Simulation summary

Fm-3m NaI(100) on Pm-3m SrTiO3(100) was studied in r2SCAN+rVV10, where its W_sep equals 0.407 J/m², its minimum atom–atom distance between film and substrate equals 2.50 Å and its interface dipole potential equals 0.743 eV.

SrTiO3(100) [Pm-3m] grown on TiO2(112) [I41/amd] was studied in r2SCAN+rVV10, where its W_sep equals 0.934 J/m², its minimum atom–atom distance between film and substrate equals 2.12 Å and its interface dipole potential equals 0.446 eV.

Within r2SCAN+rVV10, BiInO3(010) [Pna21] grown on CdS(110) [F-43m] is found to have a W_sep of 1.15 J/m², a minimum atom–atom distance between film and substrate of 2.20 Å and an interface dipole potential of -1.08 eV.

SnO2(101) [P42/mnm] grown on AlNbO4(20-1) [C2/m] was studied in r2SCAN+rVV10, where its W_sep equals 1.21 J/m², its minimum atom–atom distance between film and substrate equals 2.05 Å and its interface dipole potential equals 0.769 eV.

Fe2B(101) [I4/mcm] grown on Co2B(101) [I4/mcm] was studied in r2SCAN+rVV10, where its W_sep equals 6.21 J/m², its minimum atom–atom distance between film and substrate equals 2.05 Å and its contact potential across the interface equals -0.293 eV.

Al(100) [Fm-3m] grown on BeTe(100) [F-43m], coincidence cell 2 was studied in r2SCAN+rVV10 (remark: this method failed a lab check: work of separation), where its W_sep equals 0.990 J/m².

HfO2(100) [Pca21] grown on ScAlN2(010) [Pmc21] [wurtzite (10-10)] was studied in r2SCAN+rVV10, where its W_sep equals 2.10 J/m², its minimum atom–atom distance between film and substrate equals 2.06 Å and its interface dipole potential equals 1.90 eV.

Within r2SCAN+rVV10, SrHfO3(010) [Pnma] grown on InP(100) [F-43m], coincidence cell 2 is found to have a W_sep of 1.30 J/m², a minimum atom–atom distance between film and substrate of 2.10 Å and an interface dipole potential of -0.337 eV.